DFT results

According to HSE06 hybrid DFT, a neutral Bi vacancy in BaMgBiH [P3m1] (32-atom cell) (remark: doubtful) has a calculated widest gap in the density of states around E<sub>F</sub> of 0.702 eV, a total spin moment per cell of 0.500 Bohr magnetons and a maximum local spin moment of 0.019 Bohr magnetons.
According to r2SCAN meta-GGA, Tl-site Hg in Tl<sub>2</sub>SnF<sub>2</sub>Cl<sub>4</sub> [#12] (substituted fraction x = 1/8) has a calculated widest gap in the density of states around E<sub>F</sub> of 1.703 eV and a calculated E<sub>gap</sub> (HOMO-LUMO) of 0.544 eV.